Calculated properties

r2SCAN meta-GGA gives the Σ9 (221)[1-10] symmetric tilt grain boundary in CsCl-type NiAl (pulled along its normal at 0 K with the lateral lattice held, 56-site bicrystal 4.0 Å across at its narrowest with boundaries 14 Å apart, 450 eV cutoff, strain counted from the clean bicrystal's length) (remark: a lower structure of the boundary may exist) a distance between the Al-Ni neighbours that the load stretches most (at 0% strain) of 2.55 Å and a r<sub>void</sub> (largest void, to the closest nucleus) at 0% applied strain of 2.1 Å.